Simulation summary

1. α-cristobalite SiO2(101) with 4.9 single silanols per nm², etch step (*NH)SiF(CH3)2 + HCl(g) → *NH2 + SiClF(CH3)2(g) (HCl breaking the last Si-N back bond), 1.63 nm² cell: r2SCAN+rVV10 N–H distance of the newly created bond at the product geometry 1.01 Å
2. β-Si3N4(0001) with 6.0 × 10¹⁴ Cl/cm² and 6.0 × 10¹⁴ NH/cm², etch step (*N)SiCl3 + HCl(g) + H2O(g) → *NH + H2O(g) + SiCl4(g) (HCl breaking the last Si-N back bond, with H2O as the proton's relay; once the site has reacted with 2 HCl), 1.50 nm² surface cell: r2SCAN+rVV10 (remark: includes the strain of a crowded layer) N–H distance of the newly created bond at the product geometry 1.01 Å